Calculated properties

HSE06@PBE run on K2NiF4-type dibarium stannate, (001)-oriented surface, 6.6 Å film finished: calculated band gap = 3.83 eV
AM05 run on fluorite-type PtSn2, (111)-oriented surface, 3.7 Å film finished: N(E) within ~0.2 eV of EF = 0.712 states/eV per atom
MACE-MPA-0 (machine-learned potential) run on InAlO3 (R3c), (11-20)-oriented surface, 10.3 Å film finished: surface energy = 1.24 J m⁻²
AM05 run on ordered W0.5Mo0.5Si2, (100) slab, about 8 Å thick ({001} on the underlying tetragonal axes), with Ge for the outermost Si finished: work function = 4.29 eV
RPBE run on Hf2ZrS6 (C2/m), free-standing 2D crystal, 2 layers finished: conduction band minimum below the vacuum level = 5.09 eV
r2SCAN run on bcc gold, (001)-oriented surface, 14.9 Å film finished: N(E) within ~0.2 eV of EF = 0.268 states/eV per atom
MACE-MPA-0 (machine-learned potential) run on IrCoGeSi (P21), (100)-oriented surface, 4.6 Å film finished: surface energy = 1.21 J m⁻²
HSE06 run on In2TeS, sheet (remark: doubtful) finished: IP = 5.48 eV
PBE run on InAlSbBi (R3m), (11-20)-oriented surface, 9.2 Å film finished: ⟨dNN⟩ = 2.751 angstrom, slab thickness d between the centres of the outermost atoms = 7.662 angstrom, shortest interatomic distance d_min = 2.673 angstrom
rSCAN run on aluminium antimonide (AlSb), (110)-oriented surface, 15.4 Å film finished: IP = 5.11 eV; vs experiment: ionisation energy 5.15 eV (single crystal, (110) face, photoelectric threshold)
PET-OMat-S (machine-learned potential) run on WGeSi (P4/mmm) finished: ΔHf = -0.10 eV per atom
PBEsol run on LiAgF4 (P21/c), (001)-oriented surface, 8.1 Å film finished: IP = 8.79 eV
PBE+U run on Hf2TiGeO8 (P2) finished: HfTiO4–HfGeO4 mixing energy (P2/c endmembers as reference) = -3.755 meV/atom
GFN1-xTB (tight binding) run on Si2CGe (P-4m2) finished: N(E) within ~0.4 eV of EF = 0.148 states/eV per atom
PBEsol run on CSi2 (Imma), (110)-oriented surface, 3.8 Å film finished: work function = 4.78 eV
HSE06@PBE run on Mg2CdZnO4 (P4mm) finished: calculated band gap = 1.77 eV